First-principles data

With r²SCAN, we obtain for PdGaSn (Pnma) a colour CIELAB (L*) of 83, a colour CIELAB (a*) of 1, a colour CIELAB (b*) of 0.00 and a colour CIELAB (C*) of 1.

Calculations on AgAlSbS4 (Imma, orthorhombic) with r²SCAN yield a plasma frequency of 2.36 eV, a rms Fermi velocity of 3.83 ×10⁵ m/s, a resistivity times mean free path of 35.8 ×10⁻¹⁶ Ω m², a lowest plasma frequency of 1.94 eV, a highest plasma frequency of 2.73 eV and a resistivity times mean free path along best axis of 29.6 ×10⁻¹⁶ Ω m².